When the reaction B-N + NH3 → B-NH2 + H-N of one molecule with one B-N bond in sp²-bonded amorphous phase of BN (after reaction at a single typical 1.5 Å bond, target B originally 3-fold coordinated by N, leaving N 3-fold by B at 114° and 115° to the bond) is calculated with r2SCAN+rVV10 (remark: the glass is a bond-switching model; other bonds change too), the atoms-in-molecules (AIM) charge on the B undergoing attack is 2.27 e, the Bader charge on the leaving N atom is -1.88 e, the partial charge (Bader) on the molecule's N is -1.74 e and the partial charge (Bader) on the transferred H is 0.40 e.

When the reaction B-O + HF → B-F + H-O of one molecule with one B-O bond in borosilicate glass with four B to 15 Si (modelled as Si30B8O72) (at one 1.36 Å bond picked as typical, with the attacked B bonded to 3 O, and the leaving O to 1 B and 1 Si at an angle of 145° to the bond, before the molecule comes) is calculated with r2SCAN+rVV10 (remark: the glass is a bond-switching model), the atoms-in-molecules (AIM) charge on the B undergoing attack is 2.43 e and the Bader charge on the leaving O atom is -1.63 e.

We ran r2SCAN+rVV10 on the reaction B-N + H2O → B-OH + H-N of one molecule with one B-N bond in non-crystalline SiBCN with 8 atom % H (represented by Si28B24N54C8H10) (at one 1.51 Å bond picked as typical, with the attacked B bonded to 2 N and 1 C, and the leaving N to 1 B and 2 Si at angles of 124° and 140° to the bond, before the molecule comes) (remark: the glass is a bond-switching model) and found that its atoms-in-molecules (AIM) charge on the B undergoing attack is 2.16 e and its Bader charge on the leaving N atom is -2.26 e.

When the reaction B-O + H2O → B-OH + H-O of one molecule with one B-O bond in BPSG with an atomic ratio B:P:Si = 3:2:14 (modeled as Si28B6P4O75) (at one 1.38 Å bond picked as typical, with the attacked B bonded to 3 O, and the leaving O to 1 B and 1 P at an angle of 142° to the bond, before the molecule comes) is calculated with r2SCAN+rVV10 (remark: the glass is a bond-switching model), the atoms-in-molecules (AIM) charge on the B undergoing attack is 2.43 e and the Bader charge on the leaving O atom is -1.59 e.